Computed values

Formula	Space group	Functional	Bulk modulus B [GPa]
Sc2SSe2	R3m	SevenNet-l3i5+D3(BJ) (machine-learned potential)	46